First-principles data

We ran PET-OMat-S (machine-learned potential) on TlCuMnN$_2$ (P$\bar{4}$m2) and found that its volume per atom is 16.2 Å^3/atom.

When SnSiC2 (P3m1) is calculated with r2SCAN, the orientationally averaged effective hole mass (harmonic average) is 0.474 m_e.

We ran MACE-MPA-0 (machine-learned potential) on La2NiAlO6 (P4/mmm) and found that its minimum optical phonon frequency ω$_{min}$ at the Γ point (imaginary modes negative) is 68.24 1/cm.

When Ca$_3$Zr$_3$Sn$_2$C$_2$ (P$\bar{4}$m2) (-1% biaxial strain in the (100) plane) is calculated with PBEsol, the DOS within ~0.2 eV of E$_F$ is 0.488 states/eV per atom, the strain energy per atom is 2.951 meV per atom and the mean in-plane normal stress in the tension-positive convention is -2.261 GPa.

When Li$_2$CoFeF$_7$ (Imma) is calculated with PBE+U, the unit-cell edge length a is 7.385 angstrom, the length of lattice vector b is 10.41 angstrom and the lattice constant c is 7.013 angstrom.

When Mn2P (P-62m) (no spin) is calculated with PBEsol, the unit-cell edge length a is 5.597 angstrom, the lattice constant c is 3.531 angstrom, the ρ is 7.324 g/cm^3 and the mean nearest-neighbour distance is 2.205 angstrom. Measurements on Mn2P (Fe2P type, P-62m) find a = 6.081, c = 3.46 Å and a density of 6.32 g/cm³.

When PtPd$_3$Ge$_2$Si$_2$ (Pm) (+3.38% shear strain between [100] and [010]) is calculated with PBEsol, the mean nearest-neighbour distance is 2.445 angstrom, the minimum first-shell coordination distance d$_{min}$ of Ge is 2.469 angstrom and the maximum distance from Ge to its first-shell neighbors is 2.926 angstrom.

When Ge$_2$SbAsTe$_5$ (P3m1) is calculated with rev-vdW-DF2, the ΔH$_f$ is -0.08 eV per atom.

When a nanosheet of NbWTe4 (uniaxial Δa/a0 = +2%, with a the shortest lattice vector) is calculated with revPBE (remark: doubtful: the average over energy may be far from the value at the Fermi level itself, and can even change the other way), the DOS within ~0.2 eV of E$_F$ is 0.651 states/eV per atom.

When CaLaAl$_2$O$_6$ (Fm$\bar{3}$m) is calculated with optB88-vdW, the DOS within ~0.2 eV of E$_F$ is 0.500 states/eV per atom.

We ran PBEsol on CdHg$_2$STe$_2$ (P3m1) and found that its unit-cell edge length a is 4.461 angstrom, its lattice constant c is 10.90 angstrom, its ρ is 7.081 g/cm^3 and its mean nearest-neighbour distance is 2.674 angstrom.

When CrMoN$_2$ (Pmm2) is calculated with PBEsol, the DOS within ~0.2 eV of E$_F$ is 0.613 states/eV per atom and the mean carrier speed at the Fermi energy is 3.588 10⁵ m/s.

When CSi$_2$O$_6$ (C222) is calculated with LDA (remark: without LO-TO splitting), the maximum zone-center phonon frequency (no LO-TO splitting) is 1293 1/cm.

When Ba$_2$WVO$_6$ (Fm$\bar{3}$m) is calculated with PBE+U, the largest local spin magnetic moment μ$_{spin}$ is 2.540 Bohr magnetons.

We ran HSE06@PBE on GeHf$_2$O$_6$ (C222) (+1.5% biaxial strain in the (100) plane) and found that its calculated E$_g$ is 5.98 eV.

When CdZrNi2In (Cmmm) (-0.5% uniaxial strain along [001]) is calculated with MACE-MPA-0 (machine-learned potential) (remark: doubtful: it relaxed to a cell whose proportions differ from the given one's by over 8%), the strain energy per atom is 0.061 meV per atom and the uniaxial stress (tension positive) is -0.231 GPa.